Compound & Symmetry & Functional & Calculated Eg [eV] \\
\hline
MnFe3AuN4 & R3m & DFT (r2SCAN) & 0.00 \\